At the r2SCAN + spin-orbit coupling level, electrons in SrRh2Ge2 in I4/mmm (remark: The undoped crystal's own electrons and holes change the coefficient by 10 μV/K or more up to 10²¹ per cm³ at 300 K, up to 10²¹ at 600 K and up to 10²¹ at 900 K, and the second set's often at heavier doping and lower temperature too. Those values hang on the overlap, and on giving electrons and holes the same relaxation time) shows a thermopower at 900 K for a doping level of 1e+18 cm⁻³ of -2 uV/K, a thermopower at 900 K for a doping level of 1e+19 cm⁻³ of -2 uV/K, a thermopower at 900 K for a doping level of 1e+20 cm⁻³ of -2 uV/K and a thermopower at 900 K for a doping level of 1e+21 cm⁻³ of -1 uV/K.